First-principles data

| Formula | Symmetry | System | Theory | Remark | Result |
|---|---|---|---|---|---|
| monoclinic HfO₂ | P2₁/c | C incorporated on the O sublattice adjacent to C incorporated on the O sublattice, charge 0, at a 4-fold site of O and a 3-fold site of O, C1 symmetry, local vibrational mode: the only one, mainly a stretch of C-C | RPBE at r2SCAN's lattice | its lab check passed, but had no case like this | harm. freq. 1310 1/cm |
| clean Si0.25Ge0.75(001)-2×1 | - | band of the antisymmetric Si-H stretch of SiH3 bonded to Si (one mode per cell) at the reacting site after the step Si2H6(g) → Si2H5* + H* (at the two atoms of one dimer (bare Si and bare Si)), lateral cell size 2.5 nm² | DFT (PBEsol) | the product may have lower forms | harm. freq. 2148 1/cm |
| 4H-SiC | - | C on the Si site adjacent to a C interstitial, 4H polytype, charge -1, Cs symmetry, local vibrational mode: the 2nd highest of 2 | r2SCAN meta-GGA | - | harm. freq. 1079 1/cm; harmonic frequency with both ¹²C atoms of the defect replaced by ¹³C 1056 1/cm; harmonic LVM frequency ω with ¹³C instead of ¹²C at one neighbour 1.51 Å from the defect C atom 1066 1/cm |
| clean Si(111)-2×2 with adatoms | - | band of the antisymmetric Si-H stretch of SiH2 bonded to Cl and Si (one mode per cell) at the reacting site after the step SiH2Cl2(g) → SiH2Cl* + Cl* (at an adatom and the nearest rest atom (bare Si and bare Si)), lateral cell size 1.5 nm² | r2SCAN+rVV10 | the product may have lower forms | harm. freq. 2215 1/cm; ν_anh (Morse estimate) 2137 1/cm; ν̃_harm with H replaced by ²H 1602 1/cm |
| α-cristobalite SiO2(101) with 4.9 single silanols per nm² | - | gain peak (mostly the antisymmetric Si-O stretch of O bonded to two Si) in the infrared difference spectrum (after less before, reacting groups only, field normal to the surface, 20 cm-1 line width) of the step O-H* + SiMe2(NMe2)2 → O-SiMe2(NMe2)* + HNMe2, 1.6 nm² cell | r2SCAN+rVV10 | such values missed their lab check in r2SCAN+rVV10; the product may have lower forms | harm. freq. 1108 1/cm |
| Ru(0001) with no preadsorbed species | - | band of the Al-Cl stretch of Cl bonded to Al (one mode per cell) at the reacting site after the step AlCl3 → AlCl2* + Cl*, lateral cell size 1.0 nm² | rev-vdW-DF2 | such values missed their lab check in r2SCAN+rVV10; the product may have lower forms | harm. freq. 533 1/cm |
| alpha-Al₂O₃ | R-3c | C incorporated on the O sublattice adjacent to an interstitial H atom, charge -1, C1 symmetry, local vibrational mode: the highest of 4, mainly a stretch of C-H | RPBE at r2SCAN's lattice | - | harm. freq. 3136 1/cm |
| gaseous MoI2 | - | name: molybdenum diiodide | ωB97X-D3(BJ) | - | harmonic vibrational frequency of mode 1 of 3 (ascending order) 36 1/cm; harmonic vibrational frequency of mode 2 of 3 (ascending order) 210 1/cm; harmonic vibrational frequency of mode 3 of 3 (ascending order) 282 1/cm |
| (110)-oriented germanium with hydrogen surface termination outside the reaction site | - | band of the Ge-Si stretch of SiH3 bonded to Ge (one mode per cell) at the reacting site before the step SiH3* → SiH* + H2(g) (at two bonded surface atoms (Ge-SiH3 and Ge-H)), lateral cell size 1.4 nm² | rev-vdW-DF2 | - | harm. freq. 325 1/cm |
| HfSiO4 | I41/amd | vacancy of Si next to interstitial H, charge -3, C1 but nearly Cs symmetry, local vibrational mode: the only one, mainly a stretch of O-H | RPBE at r2SCAN's lattice | - | harm. freq. 3171 1/cm |
| monoclinic Ga₂O₃ | - | interstitial H atom adjacent to an O interstitial, charge +1, at a 3-fold site of O, C1 symmetry, local vibrational mode: the 3rd highest of 4, mainly a stretch of O-O | HSE06 at r2SCAN's lattice | its lab check passed, but had no case like this | harmonic vibrational frequency (80-site supercell, single k-point) 1130 1/cm |
| bixbyite In₂O₃ | Ia-3 | N incorporated on the O sublattice adjacent to Si incorporated on the In sublattice, charge 0, C1 symmetry, local vibrational mode: the 2nd highest of 7 found about its light atoms, mainly a stretch of O-Si | HSE06 at r2SCAN's lattice | its lab check passed, but had no case like this; the structure may be metastable in r2SCAN | harm. freq. 742 1/cm |
| monoclinic ordered Hf₀.₅Zr₀.₅O₂ | Pc | Sr incorporated on the Hf sublattice adjacent to an interstitial H atom, polar orthorhombic phase, Hf and Zr in alternate (001) planes, charge -3, C1 symmetry, local vibrational mode: the highest of 3 | r2SCAN meta-GGA | - | harm. freq. 1472 1/cm; harmonic vibrational frequency of the deuterated defect (H → D) 1053 1/cm |
| tungstenite (WS₂) | P6₃/mmc | interstitial H atom, 2H polytype, at the measured lattice, charge 0, Cs symmetry, local vibrational mode: the 2nd highest of 4, a bend or wag of H across its bond to S | HSE06 hybrid DFT | - | harm. freq. 681 1/cm |
| GaN(10-10), with one NH2 on each top Ga and one H on each top N | - | band of the wag of NH2 bonded to Ga (mixed with the rock of NH2 bonded to Ga; 6 modes per cell), 1.0 nm² cell | rev-vdW-DF2 | - | harmonic freq. (intensity-weighted avg.) 702 1/cm |
| β-Si3N4(0001) with 6.0 NH2 and 6.0 NH per nm² | - | gain peak (mostly the symmetric C-H stretch of CH3 bonded to Si) in the infrared difference spectrum (after less before, reacting groups only, field normal to the surface, 20 cm-1 line width) of the step N-H* + SiMe3(NMe2) → N-SiMe2(NMe2)* + CH4, 1.5 nm² cell | r2SCAN+rVV10 | such values missed their lab check in r2SCAN+rVV10; the product may have lower forms | harm. freq. 3003 1/cm |
| bare Cu(111) | - | band of the bend of CH bonded to two C (mixed with the bend of CH bonded to two C and Cu; bend of NH bonded to C and two Cu; the 2nd highest in wavenumber of 8 such; one mode per cell) at the reacting site after the step aniline → NHPh* + H* (aniline dissociates at a bond to H), 0.9 nm² cell | DFT (PBEsol) | such values missed their lab check in r2SCAN+rVV10; the product may have lower forms | harm. freq. 1269 1/cm |
| BN | F-43m | interstitial H, charge +1, Cs symmetry, local vibrational mode: the highest of 2, mainly a stretch of N-H | PBEsol at r2SCAN's lattice | rough, as the stretch pulls hard on its neighbours | harm. freq. 3129 1/cm |